When zirconium titanium cobalt selenide (Zr3Ti3CoSe2) (space group P-62m) is calculated with MACE-MPA-0 (machine-learned potential), the volume per atom is 17 Å^3/atom.
When intermetallic Ba2HgIn (space group Immm) is calculated with SCAN+rVV10, the D(E) averaged from about 0.4 eV below to about 0.4 eV above EF is 0.691 states/eV per atom.
When Pb substituting for Tl (site 1 of 2) in KTl (space group P63/mmc) (1 in 16) is calculated with PBEsol+D3 (remark: doubtful), the M_tot per cell is 0.005 μ_B and the largest local spin magnetic moment μ_spin is 0.001 μ_B.
We ran r²SCAN+SOC on lanthanum niobium silicide (LaNbSi3) (space group P6_3/mmc) and found that its D(E) averaged from about 0.4 eV below to about 0.4 eV above EF is 0.409 states/eV per atom.
We ran rev-vdW-DF2 on Hf6Te7Se5 (space group Pm) and found that its D(E) averaged from about 0.4 eV below to about 0.4 eV above EF is 0.225 states/eV per atom and its formation energy referenced to the R-3m phases of HfSe2 and HfTe2 is 10.80 meV atom⁻¹.
When the (11-20) surface of Ba2Pd6GaAl (space group R-3) (13.3 Å film) is calculated with HSE06, the D(E) averaged from about 0.2 eV below to about 0.2 eV above EF is 0.311 states/eV per atom.
When SnSi6C7 (space group R3) is calculated with LDA, the enthalpy of formation is -0.1 eV per atom.
When a cadmium dopant on a lithium site in LiIO3 (space group P3) (substitution level 1/6) is calculated with r²SCAN+rVV10 (remark: doubtful: it includes the strain energy of another functional's geometry), the substitution energy is 4.1 eV.
We ran PBEsol on Cs2IrClBr5 (space group I4mm) and found that its transverse elastic wave velocity in the polycrystal is 1.069 km/s and its Debye temperature (elastic) is 111.8 K.
When strontium gold phosphide (SrAu2P) (space group I-4m2) is calculated with r2SCAN, the lattice parameter a is 4.378 Å and the length of lattice vector c is 9.618 Å.
We ran PBEsol on intermetallic TaNb3Ru4 (space group I4/mmm) and found that its volume per atom is 15 Å^3/atom.
When a neutral Ta-on-V antisite (site 2 of 2) in TaWV2S8 (space group Pmm2) (24-atom cell) is calculated with PBEsol+DMFT, the maximum dynamically screened moment of a d shell in the paramagnetic state is 0.851 μ_B and the largest instantaneous d-shell magnetic moment is 1.935 μ_B.
We ran PBEsol on a neutral Co vacancy (11-fold site) in Fe2Co3Pt (space group P-3m1) (36-atom cell) and found that its D(E) averaged from about 0.4 eV below to about 0.4 eV above EF is 0.946 states/eV per atom, its degree of spin polarisation around EF is -38.31 %, its M_tot per cell is 62.37 μ_B and its largest local spin magnetic moment μ_spin is 2.830 μ_B.
When a (10-11)-oriented surface of chromium palladium carbide (Cr2Pd2C) (space group R-3m) (film thickness 7.2 Å) is calculated with HSE06 (remark: doubtful), the work function Φ is 4.4 eV.
We ran PBEsol0 on Ca4Ag4Bi3Sb (space group Pm) and found that its formation energy referenced to the Pnma phases of CaAgSb and CaAgBi is 0.676 meV atom⁻¹.
When a (10-10)-oriented surface of intermetallic Y3Ag2Al (space group P-3m1) (film thickness 13.1 Å) is calculated with HSE06, the D(E) averaged from about 0.2 eV below to about 0.2 eV above EF is 0.654 states/eV per atom.
When a (101)-oriented surface of intermetallic TaNb4Mn5 (space group P4/mmm) (film thickness 5.9 Å) is calculated with PBEsol, the work function Φ is 4.0 eV.
We ran rVV10 on a freestanding sheet of tin oxide (Sn2O3) (space group R-3) (2-layer) and found that its hole effective mass mh* harmonically averaged over directions is 3.816 m_e.
We ran r²SCAN+rVV10 on intermetallic Nb4CoNi5Al2 (space group Amm2) and found that its enthalpy of formation is -0.3 eV per atom.
When intermetallic Ag7AuCuSn2 (space group Cm) is calculated with PET-OMat-S (machine-learned potential), the volume per atom is 18 Å^3/atom.
We ran LDA on intermetallic MgZrPdCu (space group F-43m) and found that its D(E) averaged from about 0.2 eV below to about 0.2 eV above EF is 0.825 states/eV per atom and its average band velocity magnitude at EF is 3.822 10⁵ m/s.
When a (100)-oriented surface of marcasite-type NiSe2 (space group Pnnm) (film thickness 7.3 Å) is calculated with HSE06 (remark: doubtful: it includes the strain energy of another functional's geometry), the surface energy σ is 0.7 J/m².
When a germanium dopant on an antimony site (site 5 of 7) in indium aluminum antimonide (In4Al3Sb7) (space group Cm) (substitution level 1/21) is calculated with HSE06 (remark: doubtful: it includes the strain energy of another functional's geometry), the substitution energy is 1.0 eV.
When a (11-20)-oriented surface of 1T-PdSe2 (film thickness 5.6 Å) is calculated with PET-OMat-S (machine-learned potential), the surface energy σ is 0.6 J/m².
When magnesium zinc selenide (MgZnSe2) (space group Cmmm) is calculated with PBEsol, the volume per atom is 25 Å^3/atom.
When a neutral copper self-interstitial in intermetallic CaCuAl (space group I4/mmm) (30-atom simulation cell) is calculated with HSE06, the D(E) averaged from about 0.4 eV below to about 0.4 eV above EF is 0.270 states/eV per atom.
We ran rev-vdW-DF2 on a neutral Te-on-Sb antisite in Bi2Sb2Te3 (space group R-3m) (28-atom cell, from the pure elements) and found that its energy of formation is 0.7 eV.
We ran optB86b-vdW on the (010) surface of Sr2GeO4 (space group Fddd) (5.2 Å film) (remark: doubtful: it includes the strain energy of another functional's geometry) and found that its surface energy σ is 0.8 J/m².
When intermetallic ZrMnZn4 (space group F-43m) is calculated with HSE06, the magnetic moment is 0.2 μB/atom.
We ran PBEsol on a gallium dopant on an indium site (8-fold site) in intermetallic Ca3Zn8In3 (space group C2/m) (substitution level 1/6) and found that its D(E) averaged from about 0.4 eV below to about 0.4 eV above EF is 0.380 states/eV per atom.
We ran BEEF-vdW on a (10-11)-oriented surface of hafnium gallium nitride (Hf10Ga6N) (space group P-31m) (film thickness 8.7 Å) and found that its D(E) averaged from about 0.2 eV below to about 0.2 eV above EF is 0.913 states/eV per atom.
We ran r2SCAN on the (10-11) surface of Ni3Sn2 (space group R-3m) (8.8 Å film) and found that its surface energy σ is 1.2 J/m².